1. F diffusion along the Σ3 (112)[1-10] symmetric tilt grain boundary in fcc Ir: RPBE (remark: the same calculation in r2SCAN missed its lab check) migration barrier of the pair of substitutional F and a vacancy on Ir sites (along [1-10]) 1.77 eV, migration barrier of the pair of substitutional F and a vacancy on Ir sites (along [11-1]) 2.04 eV, migration barrier of the interstitial F (along [1-10]) 0.76 eV, migration barrier of the interstitial F (along [11-1]) 2.46 eV